Computed values

Within DFT-r2SCAN, Na2Cd3F8 (R-3m, no. 166) is found to have a heat of formation of -2.6 eV atom⁻¹. I4/mmm TiAl3(101) on C2/c YNbO4(010) was studied in r2SCAN+rVV10 with HSE06 band edges (remark: this method failed a lab check: a barrier's change between two metals on one substrate), where its n-type Schottky barrier height equals 1.04 eV and its p-type Schottky barrier height equals 4.14 eV. P6422 TaSi2(10-10) on I4/m Hf5Te4(100) was studied in r2SCAN+rVV10, where its work of separation W_sep equals 1.47 J/m², its d_min (film–substrate) equals 2.61 Å and its interfacial contact potential equals 0.393 eV. platinum(100) (Fm-3m) grown on Nb2Se(001) (C2/m) was studied in r2SCAN+rVV10, where its work of separation W_sep equals 2.66 J/m², its d_min (film–substrate) equals 2.50 Å and its interfacial contact potential equals 2.17 eV. Within r2SCAN+rVV10 with HSE06 band edges, Pm-3n W(100) on I-42m Zr3GeO8(001) (remark: this method failed a lab check: a barrier's change between two metals on one substrate) is found to have an n-type Schottky barrier height of 1.19 eV and a p-type Schottky barrier height of 4.53 eV. P-4m2 InGaAs2(001) [zincblende (100)] on I41/a BaWO4(001) was studied in r2SCAN+rVV10, where its work of separation W_sep equals 0.728 J/m², its d_min (film–substrate) equals 2.10 Å and its interfacial dipole shift equals 1.35 eV. CaAgAs(10-10) (P-62m) grown on molybdenum ditelluride (0001) (P6_3/mmc), lattice match 2 was studied in r2SCAN+rVV10, where its d_min (film–substrate) equals 2.76 Å. Within r2SCAN+rVV10 with HSE06 band edges, a film of barium oxide (100) (Fm-3m) on calcium sulfide (100) (Fm-3m) is found to have a valence-band offset (BaO minus CaS) of -1.04 eV and a conduction-band offset (BaO minus CaS) of -1.21 eV. sodium bromide (100) (Fm-3m) grown on lanthanum oxybromide (001) (P4/nmm) was studied in r2SCAN+rVV10, where its work of separation W_sep equals 0.364 J/m², its d_min (film–substrate) equals 2.87 Å and its interfacial dipole shift equals -0.369 eV. Within r2SCAN+rVV10 with HSE06 band edges, Fm-3m Mg2Sn(110) on Fm-3m KBr(100) is found to have a valence-band offset (Mg2Sn minus KBr) of 4.84 eV and a conduction-band offset (Mg2Sn minus KBr) of -0.635 eV. Pnma Co2Si(100) on C2/c BiO2(111) was studied in r2SCAN+rVV10 with HSE06 band edges (remark: this method failed a lab check: a barrier's change between two metals on one substrate), where its n-type Schottky barrier height equals 0.331 eV and its p-type Schottky barrier height equals 1.98 eV. Within r2SCAN+rVV10 with HSE06 band edges, a film of silver zinc tin sulfide (001) (I-42m) on Sr4P2O(001) (I4/mmm) is found to have a valence-band offset (Ag2ZnSnS4 minus Sr4P2O) of -0.980 eV and a conduction-band offset (Ag2ZnSnS4 minus Sr4P2O) of -1.56 eV. Within dielectric-dependent PBE0, a-Si0.8Sc0.2O1.9/4H-SiC (remark: a learned potential made the glass) is found to have a theoretical insulator band gap of 9.05 eV. the 2D heterostructure zirconium nitride chloride/indium monoselenide was studied in r2SCAN+rVV10 with HSE06 band edges, where its conduction-band offset (ZrNCl minus InSe) equals -0.470 eV. P63/mmc LaSeF(10-10) on P4mm BaTiO3(100) was studied in r2SCAN+rVV10 with HSE06 band edges, where its valence-band offset (LaSeF minus BaTiO3) equals 1.45 eV and its conduction-band offset (LaSeF minus BaTiO3) equals 0.618 eV. the yttrium diboride (10-10) (P6/mmm)/ceria(111) (Fm-3m) interface was studied in r2SCAN+rVV10 with HSE06 band edges (remark: this method failed a lab check: a barrier's change between two metals on one substrate), where its n-type Schottky barrier height equals 0.733 eV and its p-type Schottky barrier height equals 2.74 eV. erbium arsenide (100) (Fm-3m) grown on scandium vanadate (110) (I4_1/amd) was studied in r2SCAN+rVV10, where its d_min (film–substrate) equals 2.24 Å and its interfacial dipole shift equals -1.06 eV. Within r2SCAN+rVV10 with HSE06 band edges, a film of molybdenum disulfide (0001) (P6_3/mmc) on Sr2Sn(101) (Pnma) is found to have a valence-band offset (MoS2 minus Sr2Sn) of -0.709 eV and a conduction-band offset (MoS2 minus Sr2Sn) of 0.209 eV. TaRu(101) (P4/mmm) grown on tungsten(110) (Im-3m) was studied in r2SCAN+rVV10, where its work of separation W_sep equals 6.07 J/m², its d_min (film–substrate) equals 2.73 Å and its interfacial contact potential equals -0.377 eV. Pnma CaZrO3(010) on P4/nmm Bi2OS2(001) was studied in r2SCAN+rVV10 with HSE06 band edges, where its valence-band offset (CaZrO3 minus Bi2OS2) equals -1.93 eV and its conduction-band offset (CaZrO3 minus Bi2OS2) equals 2.76 eV. a film of Cs2Se3(110) (Cmc2_1) on Ag3PSe4(010) (Pmn2_1) was studied in r2SCAN+rVV10 with HSE06 band edges, where its valence-band offset (Cs2Se3 minus Ag3PSe4) equals 0.706 eV and its conduction-band offset (Cs2Se3 minus Ag3PSe4) equals 1.02 eV. a film of molybdenum trioxide (100) (Pnma) on thallium chloride (100) (Pm-3m) was studied in r2SCAN+rVV10 with HSE06 band edges, where its valence-band offset (MoO3 minus TlCl) equals -2.63 eV and its conduction-band offset (MoO3 minus TlCl) equals -1.70 eV. I4/mcm CuAl2(101) on P42/mnm Bi2MgO6(100) was studied in r2SCAN+rVV10 with HSE06 band edges (remark: this method failed a lab check: a barrier's change between two metals on one substrate), where its n-type Schottky barrier height equals -1.07 eV and its p-type Schottky barrier height equals 2.14 eV. Within r2SCAN+rVV10, indium(101) (I4/mmm) grown on Hf5Al3N(10-10) (P6_3/mcm) is found to have a work of separation W_sep of 2.11 J/m², a d_min (film–substrate) of 2.75 Å and an interfacial contact potential of -0.752 eV. Fm-3m BaF2(110) on P42/mnm GeO2(110) was studied in r2SCAN+rVV10 with HSE06 band edges, where its valence-band offset (BaF2 minus GeO2) equals -1.35 eV and its conduction-band offset (BaF2 minus GeO2) equals 3.74 eV. Within r2SCAN+rVV10 with HSE06 band edges, a film of aluminum nitride (11-20) (P6_3mc) on KDyS2(10-14) (R-3m) (remark: 4f levels left out) is found to have a valence-band offset (AlN minus KDyS2) of -0.559 eV and a conduction-band offset (AlN minus KDyS2) of 1.92 eV. Within r2SCAN+rVV10, ytterbium(110) (Fm-3m) grown on TbNiSb(110) (F-43m) (remark: this method failed a lab check: work of separation) is found to have a work of separation W_sep of 1.78 J/m². Within r2SCAN+rVV10, magnesium(10-11) (P6_3/mmc) grown on BaAu2P4(011) (Fddd) (remark: this method failed a lab check: work of separation) is found to have a work of separation W_sep of 1.64 J/m². a film of titanium dioxide (110) (P4_2/mnm) on copper indium diselenide (101) (I-42d) was studied in r2SCAN+rVV10 with HSE06 band edges, where its valence-band offset (TiO2 minus CuInSe2) equals -2.49 eV and its conduction-band offset (TiO2 minus CuInSe2) equals 0.147 eV. Y2MoO6(110) (C2/c) grown on copper indium sulfide (103) (I-42d) was studied in r2SCAN+rVV10, where its work of separation W_sep equals 0.849 J/m², its d_min (film–substrate) equals 2.14 Å and its interfacial dipole shift equals -0.820 eV. Within r2SCAN+rVV10, bismuth oxybromide (001) (P4/nmm) grown on titanium dioxide (100) (P4_2/mnm) is found to have a work of separation W_sep of 0.186 J/m², a d_min (film–substrate) of 2.94 Å and an interfacial dipole shift of 0.0680 eV. a film of iridium trifluoride (10-14) (R-3c) on strontium telluride (100) (Fm-3m), lattice match 2 was studied in r2SCAN+rVV10 with HSE06 band edges, where its valence-band offset (IrF3 minus SrTe) equals -0.353 eV and its conduction-band offset (IrF3 minus SrTe) equals 0.680 eV.